Calculated properties

a (001)-oriented Ni8ZnSi2 surface (Immm) (t_film = 10.6 Å) was studied in DFT-PBEsol, where its WF equals 5.05 eV.

LaPdCuSn2 (P21/m) was studied in r2SCAN+SOC (remark: doubtful: it includes the strain energy of another functional's geometry), where its E_f equals -0.69 eV atom⁻¹.

Within DFT-HSE06, a (100)-oriented AuCu5 surface (Cmmm) (t_film = 7.3 Å) (remark: doubtful: it includes the strain energy of another functional's geometry) is found to have a surface energy of 1.33 J/m^2.

Within TM, RbKAgP (P21/m) is found to have a calculated largest energy gap near the Fermi level of 1.202 eV and a calculated highest occupied to lowest unoccupied eigenvalue gap of 1.202 eV.

a (100)-oriented BaMg2AgSi surface (I4mm) (t_film = 6.8 Å) was studied in DFT-r2SCAN, where its mean NN distance equals 2.822 Å, its slab thickness d between the centres of the outermost atoms equals 4.655 Å and its minimum atomic pair distance r_min equals 2.604 Å.

a (001)-oriented Hf2Au8Zn surface (Immm) (t_film = 19.0 Å) was studied in DFT-PBEsol, where its electronic density of states near the Fermi level (within about 0.2 eV) equals 0.370 states/eV per atom.

a (110)-oriented ScHfIrCo surface (F-43m) (t_film = 9.0 Å) was studied in DFT-HSE06, where its net spin moment equals 0.16 μB/atom.

A neutral Pd vacancy (site 1 of 3) in La2Pd4Ge3Si (P-4m2) (30-atom cell, from the pure elements) was studied in DFT-r2SCAN, where its ΔE_f equals 1.82 eV.